{"formula": "BaSrF2I2", "case": "2D sheet", "xc": "PBE0@PBE", "IP [eV]": 7.84}
{"formula": "(010) Sr3P4 surface", "sg": "Fdd2", "case": "thickness t = 12.9 Å", "xc": "LAK", "IP [eV]": 3.44}
{"formula": "(100) ZnSnN2 surface", "sg": "Pca21", "case": "thickness t = 11.8 Å", "xc": "r2SCAN meta-GGA", "IP [eV]": 5.16}
{"formula": "(010) BeZn2S2Te surface", "sg": "Imm2", "case": "thickness t = 5.9 Å", "xc": "HSE06@PBE", "IP [eV]": 5.39}
{"formula": "SnSeS", "sg": "Imma", "case": "(110) surface, 13.5 Å film", "xc": "r2SCAN meta-GGA", "IP [eV]": 6.05}
{"formula": "(100) rutile MgF2 surface", "case": "thickness t = 11.6 Å", "xc": "HSE06@PBE", "IP [eV]": 11.36}
{"formula": "(11-20) CdZnSe2 surface", "sg": "R3m", "case": "thickness t = 8.3 Å", "xc": "DFT (PBEsol)", "IP [eV]": 5.73}
{"formula": "(11-20) LiCuClBr surface", "sg": "P3m1", "case": "thickness t = 5.8 Å", "xc": "HSE06 hybrid DFT", "IP [eV]": 6.55}
{"formula": "Mo3S4Se2", "sg": "Cm", "case": "2D sheet, N = 2 layers", "xc": "DFT-LDA", "remark": "doubtful", "IP [eV]": 5.52}
{"formula": "β-Ga2Se3", "sg": "Cc", "case": "(010) surface, 5.8 Å film", "xc": "PBE0@PBE", "IP [eV]": 6.51}
{"formula": "(11-20) InGaPSb surface", "sg": "R3m", "case": "thickness t = 4.3 Å", "xc": "DFT (PBE)", "IP [eV]": 5.20}
{"formula": "B-Ta2O5", "sg": "C2/c", "case": "(001) surface, 8.0 Å film", "xc": "SCAN", "IP [eV]": 8.70}
{"formula": "3C-SiC", "sg": "F-43m", "case": "(110) surface, 12.3 Å film, hydrogen-capped", "xc": "DFT (PBEsol)", "IP [eV]": 5.07}
{"formula": "Rb2CaH4", "case": "(001) film, about 15 Å thick, with Cl for the outermost H", "xc": "HSE06 hybrid DFT", "IP [eV]": 5.90}
{"formula": "Hf2TiS3Se3", "sg": "Cm", "case": "sheet, 1 layer", "xc": "rev-vdW-DF2", "IP [eV]": 5.76}
{"formula": "(001) KCl surface", "case": "thickness t = 9.4 Å", "xc": "PBE+D3", "IP [eV]": 6.24, "lab value": "KCl (Fm-3m): ionisation energy 8.72 eV (photoelectric threshold)"}